Calculated properties

| Compound | System | Functional | Remark | Core-level Hf 4f7/2 binding energy (from the vacuum level of the adsorbate-free surface, calibrated to one measured line) [eV] |
|---|---|---|---|---|
| bare m-HfO2(001) surface | surface Hf atom (bonded to 4 O, and to 2 O of the adsorbate; 0.8 Å below the adsorbate-free surface's top heavy atom) beside reacted H2O2 (split into HO2 (on Hf) and H (on O)), coverage 0.95 × 10¹⁴ cm⁻² | r2SCAN ΔSCF on r2SCAN+rVV10 geometries | its lab check passed, but had no case like this; the surface is metastable, as it has a lower form; its calibration, in a metal, may not carry over; other products may be lower; less sure for a transition metal in a compound | 21.99 |